Calculated properties

At the DFT (LDA) level, Li2Al2Se3Te (space group C2) shows an electron effective mass of 0.36 m_e.
At the r²SCAN+rVV10 level, trigonal TaVCSe2 (space group P3m1) shows a density of states within about 0.2 eV of the Fermi level of 0.221 states/eV per atom.
According to LAK, monoclinic Cd2ZnMgTe2Se2 (space group Cm) (remark: doubtful: it includes the strain energy of another functional's geometry) has an energy of mixing from MgZnCd2Te4 and MgZnCd2Se4 in the Cm structure of 31.91 meV/atom.
According to DFT-PBEsol, triclinic InHgCuTe2S (space group P1) has a shear modulus (Hill average) of 19.03 GPa, a Young's modulus (Hill average) of 50.95 GPa, a highest zone-centre vibration of the computed cell of 297.8 cm⁻¹, an energy of mixing from CuHgInTe3 and CuHgInS3 in the Cm structure of 15.87 meV/atom, a Poisson's ratio (Hill average) of 0.339 and a longitudinal speed of sound in a polycrystal of 3.437 km/s.
At the DFT-r2SCAN level, rhombohedral SbInS3 (space group R3c) shows a lowest optical phonon at the zone centre (negative if imaginary) of 51.98 cm⁻¹, a mean electronic relative permittivity of 8.632 and a long-wavelength refractive index (mean over directions) of 2.938.
At the DFT-r2SCAN level, tetragonal AlGaIn2S4 (space group I-4) shows a computed band gap of 1.83 eV.
At the DFT-PBEsol level, ilmenite cadmium metastannate (-1.2% biaxial strain in the (10-10) plane) (remark: without LO-TO splitting) shows a highest zone-center phonon of 606 cm-1.
At the DFT-r2SCAN level, tetragonal Ga2CuAsS2 (space group I-4m2) (+2% uniaxial strain along [100]) (remark: without LO-TO splitting) shows a highest zone-center phonon of 344 cm-1.
According to vdW-DF2, wolframite-type nickel(II) tungstate (+3% biaxial strain in the (100) plane) (remark: not the ground state) has a magnetic moment of 0.33 μB/atom.
At the SCAN level, tetragonal zinc diarsenide (space group I4122) shows a formation energy of -0.11 eV/atom. In the lab, ZnAs2 (P21/c) shows a formation enthalpy of -10 kcal/mol (298 K).
At the DD-RSH-CAM level, Sr2Ca2Sb2S (space group I4/mmm) (on the lattice of Sr2Ca2Bi2S) shows a computed smallest direct gap of 1.874 eV.
According to DFT (LDA), orthorhombic MoTaN2 (space group Cmc21) has a density of states within about 0.2 eV of the Fermi level of 0.429 states/eV per atom.